With r2SCAN, we obtain for C substituting for S (3-fold site) in chalcostibite CuSbS2 [Pnma] (12.5% C) a lattice constant a of 6.057 Å, a b-axis lattice constant of 3.666 Å and a length of lattice vector c of 14.43 Å.
Calculations on trigonal Ba$_2$PdSn$_6$ [P-3m1] with r2SCAN yield a lattice constant a of 7.046 Å, a length of lattice vector c of 6.119 Å, a D$_{calc}$ of 6.901 g/cc, a mean nearest-neighbour (NN) spacing of 2.951 Å and a separation of the closest pair of atoms of 2.759 Å.